First-principles data

Within r2SCAN, Mg₅Pd in #65 is found to have a N(E_F) of 0.28 per eV per atom.
HfMo₃Ta₂ in #123 was studied in r2SCAN, where its hafnium 5d occupation number per atom equals 3.0, its E_F-referenced center of mass of the occupied Hf 5d partial DOS equals -1.68 eV, its tantalum 5d occupation number per atom equals 3.9, its E_F-referenced center of mass of the occupied Ta 5d partial DOS equals -2.02 eV, its molybdenum 4d occupation number per atom equals 5.3 and its E_F-referenced center of mass of the occupied Mo 4d partial DOS equals -1.81 eV.
Within r2SCAN, MnRhPdZn in F-43m is found to have a CIE L* of 79, an a* of -1, a yellowness (b*) of 1 and a CIELAB chroma C* of 2.
Within r2SCAN, ScNiSb2 in P4/nmm is found to have an interband part of Im ε(ω) at a photon energy of 3 eV of 12 and an interband part of Im ε(ω) at a photon energy of 5 eV of 8.3.
Within r²SCAN shifted to the HSE06 gap, NbO₄Si in #141 is found to have an index of refraction at 589 nm for light polarized perpendicular to the c-axis of 2.07 and a RI at 589 nm (along c) of 2.18.
Within r²SCAN+rVV10, BaCuSiTe₃ in #7 is found to have a hole mass along the a-axis of 0.63 m0, a hole effective mass along the b axis of 2.1 m0 and an out-of-plane hole effective mass (⊥ ab) of 4.5 m0.
Within r2SCAN, Cu₃O₄Sr in #123 is found to have a V/N of 13.3 Å³ per atom.
Within r²SCAN+rVV10 shifted to the HSE06 gap, CsH₂S₂Tl in #87 is found to have a zero-frequency electronic refractive index of 2.17, an ε_∞ of 4.69, an index of refraction at 589 nm of 2.30, a birefringence in the long-wavelength limit of 0.047, a birefringence at 589 nm of 0.046 and an Abbe number of 11.